DFT results

As measured, Mg2TiO4 (spinel, Fd-3m) has a density of 3.53 g/cm³ (X-ray density). Calculations on Mg2TiO4 [Cm] with r²SCAN yield a density of 3.61 g/cm³, an energy above competing phases of 152 meV/atom and a cohesive energy of 5.79 eV/atom. Calculations on V3AlBi [I4/mmm] with r²SCAN+rVV10 yield an energy of formation of -0.04 eV/atom. With r²SCAN, we obtain for Ba7H12 [P-6] a density of 4.29 g/cm³, an energy above competing phases of 59 meV/atom and a cohesive energy of 2.77 eV/atom. With HSE, we obtain for V2ZrO5 [Cmcm] a net moment of 0.00 μB/atom. Calculations on a (11-20) slab of AlZnFe6C2 [R-3m] with r²SCAN yield a work function of 4.39 eV. Calculations on 1T-SiTe2 [P-3m1] with r²SCAN+D4 yield a shear modulus of 11 GPa and a Young's modulus of 30 GPa. With r²SCAN+rVV10, we obtain for Sn3Bi2Te3 [Pm-3m] a volume of 31.8 Å³/atom. Calculations on Zr2Ge3 [Imma] with r²SCAN yield a density of 7.19 g/cm³, an energy above competing phases of 10 meV/atom, a cohesive energy of 5.32 eV/atom and a states at Fermi level of 0.28 per eV per atom.